First-principles data

tetragonal LaAg6Al2 (space group #123), Ga incorporated on the Al sublattice (Ga_Al), 1 in 8 by DFT (PBEsol) -> density of states within about 0.4 eV of the Fermi energy 0.440 states/eV per atom
tetragonal InN (space group #139), under -2.4% of biaxial strain in the (001) plane by WC (remark: doubtful: the average over energy may be far from the value at the Fermi level itself, and can even change the other way) -> density of states within about 0.4 eV of the Fermi energy 0.105 states/eV per atom
tetragonal Sr2ZnGa4Al3 (space group #115), neutral missing Ga atom (V_Ga) (site 3 of 3), 30-atom cell by HSE06 hybrid DFT -> density of states within about 0.4 eV of the Fermi energy 0.233 states/eV per atom
hexagonal CaRu6P4 (space group #187), Se incorporated on the P sublattice (Se_P) (9-fold site), 1 in 12 by DFT (PBEsol) -> density of states within about 0.4 eV of the Fermi energy 0.545 states/eV per atom
triclinic ZrTiMo2C4 (space group #2) by r2SCAN+SOC -> density of states within about 0.4 eV of the Fermi energy 0.325 states/eV per atom
trigonal ordered Ta0.5Nb0.5N (space group #164) by LDA (VWN) -> density of states within about 0.4 eV of the Fermi energy 0.288 states/eV per atom
tetragonal ScB4 (space group #127) by r2SCAN meta-GGA -> density of states within about 0.4 eV of the Fermi energy 0.128 states/eV per atom
MnPtCu2 (space group I4/mmm), Ga substituting for Cu, 10% Ga by HSEsol -> density of states within about 0.4 eV of the Fermi energy 0.254 states/eV per atom, spin polarization around the Fermi energy -14.60 %, total spin moment ms of the cell 22.18 μB, largest local spin magnetic moment μ_spin 4.297 μB